GGA-PBEsol run on SrPbHf2S4O2 in Imm2 finished: mean interatomic distance between sulfur and its 2 nearest neighbouring atoms = 2.535 Å
r²SCAN run on Ga2STe2 in Cc finished: mean interatomic distance between sulfur and its 2 nearest neighbouring atoms = 2.228 Å